Calculations on Pd5CuSn6 (space group P-3m1) with WC yield an average DOS within approximately ±0.4 eV of the Fermi level of 0.399 states/eV per atom.
With r²SCAN+D3(BJ), we obtain for GaB5N3P3 (space group P3m1) (at 4.5 GPa) an average DOS within approximately ±0.4 eV of the Fermi level of 0.093 states/eV per atom.
Calculations on vanadium(IV) sulfide (space group Pa-3) (+1% biaxial strain in the (001) plane) with revPBE (remark: doubtful) yield an average DOS within approximately ±0.4 eV of the Fermi level of 0.931 states/eV per atom and an electron spin polarization in an energy window around E_F of 47.74 %.
With DFT (PBEsol), we obtain for TaMn2 (space group P6_3/mmc) (-1% biaxial strain in the (10-10) plane) an average DOS within approximately ±0.4 eV of the Fermi level of 1.411 states/eV per atom, an elastic strain energy of 2.926 meV per atom and a mean in-plane normal stress in the tension-positive convention of -3.931 GPa.
Calculations on Ta5W2C7 (space group R-3m) (at 10 GPa) with rev-vdW-DF2 yield an average DOS within approximately ±0.4 eV of the Fermi level of 0.353 states/eV per atom.
Calculations on TaMo3S5Se3 (space group Pm) (+0.75% uniaxial strain along [001]) with PBE+D3(BJ) yield an average DOS within approximately ±0.4 eV of the Fermi level of 0.234 states/eV per atom, an elastic strain energy of 0.088 meV per atom and a uniaxial normal stress (compression negative) of 0.468 GPa.
Calculations on HfWN2 (space group Cm) with AM05 yield an average DOS within approximately ±0.4 eV of the Fermi level of 0.350 states/eV per atom and a ΔE relative to the C2/m configuration of 3.695 meV per atom.
Calculations on PtSnNb2Se8 (space group P3m1) (on the lattice of PtSnV2Se8) with DFT (PBE) yield an average DOS within approximately ±0.4 eV of the Fermi level of 0.388 states/eV per atom.